Simulation summary

Calculations on the γ-line for a rigid shift of 1/2[1-10] on the (111) plane of cubic Si (Fd-3m, No. 227) (shuffle set, 2% biaxial tensile strain in the slip plane) with HSE06 on r2SCAN geometries (remark: not checked against measurements; the cell has little or no gap) yield an unstable stacking energy, atoms relaxed only perpendicular to the fault plane of 1988 mJ/m².